Crystal, Case, Functional, Remark, ⁶⁷Zn quadrupole coupling constant (C_Q) [MHz], Quadrupole asymmetry parameter η
a-In–Ga–Zn–O with cation ratio In:Ga:Zn = 1:3:6, "Zn atom (bonded to 4 O at 1.90 to 2.07 Å), pristine, quenched model 6", DFT (r2SCAN), such values missed their lab check; a learned potential made the glass, -22.3, 0.67
amorphous In-Zn oxide (In:Zn = 1:3), "Zn atom (with a share of the trapped electrons; neighbours O at 1.98, 2.03 and 2.08 Å; nearest metal Zn at 2.49 Å; 2.49 Å from the defect) at interstitial H (charge -1; as a hydroxyl; nearest metals Zn at 2.2 Å, Zn at 2.4 Å, Zn at 2.5 Å, Zn at 2.5 Å and Zn at 2.6 Å)", DFT (r2SCAN), "such values missed their lab check; a learned potential made the glass; it may ionize in a larger cell; metals trap two of the electrons, and in HSE06 such forms are almost never as stable as charge +1", 31.4, 0.25